Simulation summary

Q: What does DFT (r2SCAN) give for W2NiCu [P1] (remark: the magnetic order is undecided)?
A: The magnetic moment is 0.04 μB/atom.

Q: What does r2SCAN+U give for MoO₄Sb [P-42₁m]?
A: The formation energy per atom is -1.83 eV atom⁻¹.

Task: estimate the r2SCAN+rVV10 result for NO₅Ta [I4/m].
Answer: magnetic moment 0.00 μB/atom

Task: estimate the DFT-PBEsol result for Zr2Co2NiCuAl2 [R3m] (remark: the magnetic order is undecided).
Answer: maximum local magnetic moment 0.24 Bohr magnetons, magnetic polarization J 0.06 T, absolute value of the spin polarization at EF 10 % and min(E_non-FM) − EFM 1 meV per magnetic atom

Q: What does r2SCAN+U give for Cr₂KO₆Os [P6₃22]?
A: The shear modulus G is 27 GPa and the Young's modulus (Y) is 70 GPa.

Task: estimate the r2SCAN+rVV10 result for SbSc₂Te₃ [P-3m1].
Answer: V/N 30.4 A^3/atom

Q: What does hybrid DFT (HSE06) give for ferric titanate [Cc]?
A: The maximum local magnetic moment is 3.92 Bohr magnetons, the magnetic polarization J is 0.00 T and the min(E_non-FM) − EFM is -191 meV per magnetic atom.

Task: estimate the r2SCAN+U result for BaF₇LaMg [P-1] (no spin).
Answer: V/N 14.6 A^3/atom

Q: What does DFT (r2SCAN) give for AlO₄SbSr [P2₁/c]?
A: The formation energy per atom is -2.53 eV atom⁻¹.

Task: estimate the the RPA on formation and cohesion (on r2SCAN's orbitals) result for PtSi₄Zr₄ [C2/m] (remark: from hcp Zr).
Answer: formation energy from exact exchange plus RPA correlation (EXX+RPA) -0.97 eV atom⁻¹

Task: estimate the r2SCAN+rVV10 result for Ru3S5F2 [Pc].
Answer: V/N 14.6 A^3/atom

Task: estimate the r2SCAN+U result for Ca2Mn3O8 [C2/m].
Answer: shear modulus G 65 GPa and Young's modulus (Y) 169 GPa